Simulation summary

crystal & space group & theory & remark & formation energy [eV atom⁻¹] \\
\hline
Nb2AlN & P63/mmc & DFT (PBEsol) & - & -0.83 \\
Mg6TeS5 & Cm & r2SCAN+D3(BJ) & - & -1.47 \\
ZrMn2Co2Cu & No. 44 & DFT (r2SCAN) & not the ground state; doubtful: it relaxed to a cell whose proportions differ from the given one's by over 8% & -0.08 \\
LiSe3S5 & No. 1 & BEEF-vdW & - & -0.12 \\
Ti4C2PS & No. 187 & DFT (PBEsol) & - & -1.26 \\
Ti2Se3Te & P-6m2 & rMS-RPBEl & doubtful: it includes the strain energy of another functional's geometry & -0.86 \\
SrLa2SnO6 & No. 148 & WC & - & -2.88 \\
Y3SeS2 & No. 164 & GAM & - & -1.38 \\
CaBiN & No. 59 & DFT (PBEsol) & - & -0.52 \\
SnPb4S2Te3 & No. 8 & DFT (PBEsol) & - & -0.41 \\
HfTa3P2 & No. 107 & hybrid DFT (HSE06) & doubtful: it includes the strain energy of another functional's geometry & -0.77 \\
NiAgSn & No. 139 & DFT (PBEsol) & - & -0.03 \\